Calculated properties

At the r2SCAN+rVV10 level, Rb2CaCe2S6 (C2/m) shows a principal component of the electric field gradient at the rubidium site of -5.10 ×10²¹ V/m², an EFG asymmetry (Rb) of 0.21, an abs(C_Q) for Rb of 16.5 MHz, a highest Rb NQR frequency of 8.29 MHz, a principal component of the electric field gradient at the calcium site of 1.41 ×10²¹ V/m² and an EFG asymmetry (Ca) of 0.38. According to r2SCAN+rVV10, Rb2MnSeS2 (C2/m) has an electron occupation of the 4p subshell per rubidium atom of 6.0, a barycentre of the filled part of the Rb 4p band referenced to the valence band edge E_v of -10.60 eV, an electron occupation of the 3d subshell per manganese atom of 5.5, a barycentre of the filled part of the Mn 3d band referenced to the valence band edge E_v of -2.82 eV, an electron occupation of the 4p subshell per selenium atom of 4.8 and a barycentre of the filled part of the Se 4p band referenced to the valence band edge E_v of -1.59 eV. At the DFT-r2SCAN level, Mg4ZnIn5 (P-1) shows an unscreened Drude plasma energy of 7.77 eV, a minimum unscreened ħω_p over polarizations of 7.27 eV, a lowest plasmon energy of 11.48 eV, a Q_LSP (−ε′/ε″) at 633 nm of 1.7, a solar absorptance of an opaque sample of 13 % and a luminous transmittance of a 10 nm thick film of 13 %. According to DFT-HSE06, MgCo2Mn2O8 (Imm2) has a largest absolute integrated magnetization in any Mn atomic sphere of 2.66 μ_B.